porous OSG low-k dielectric (SiCOH) with Si:CH3 = 3:2 (represented by Si₂₇C₁₈O₄₅H₅₄), reaction Si-CH3 + HF → Si-F + CH4 of one molecule with one Si-CH3 bond, at one 1.83 Å bond picked as typical, with the attacked Si bonded to 3 O and 1 C, and the leaving C to 3 H and 1 Si at angles of 110°, 110° and 112° to the bond, in the product
functional: r2SCAN+rVV10
remark: the glass is a bond-switching model
distance from the attacked Si to the molecule's F: 1.58 Å

Si₂N₂O [Cmc2₁], point defect V_{Si}, charge +1, spin 1/2, about C1 symmetry, nucleus: N with 3 Si at 1.72 to 1.74 Å, 2.48 Å from the atom with the most spin
functional: HSE06
remark: the state is in doubt
net p spin on the atom (in its PAW sphere): 0.132 electrons

O-precovered Ru(0001) (0.25 ML, hcp sites, 2×2), surface Ru atom (bonded to H and 9 Ru, and to Si of the adsorbate; 1.1 Å below the adsorbate-free surface's top heavy atom) beside reacted SiH3(NiPr2) (split into C6H14NSi (on O and Ru) and 3 × H (on Ru)), coverage 0.99 per nm²
functional: PBEsol ΔSCF on r2SCAN+rVV10 geometries
remark: its lab check passed, but had no case like this; other products may be lower
core-level Ru 3d5/2 binding energy (from the Fermi level, calibrated to one measured line): 279.83 eV
core-level Ru 3d5/2 binding-energy shift (relative to the substrate's own line): -0.16 eV

bilayer WSSe with the S–S interface (Se–W–S/S–W–Se) and AbA BcB stacking, sites lettered from the bottom, anions in capitals, doped by two symmetric gates, carriers at 300 K, atoms held fixed, steps are vacuum above minus below, each extrapolated to the plane midway between the outermost atoms
functional: rev-vdW-DF2
remark: the same calculation in r2SCAN+rVV10 missed its lab check
electrostatic potential step with 3×10¹³ electrons per cm²: -25.4 mV